Simulation summary

clean GaSb(110), reaction Zn (adatom) + Ga (top layer) → Zn (top layer) + Ga (adatom) (incorporation of an adatom), 1.58 nm² cell by r²SCAN+rVV10 (remark: includes a rearrangement of the surface) -> mean length of the Zn atom's bonds to the host (as an adatom) 2.62 Å